First-principles data

[PBEsol] HfIr (Cmmm): average volume per atom = 17.0 Å³ per atom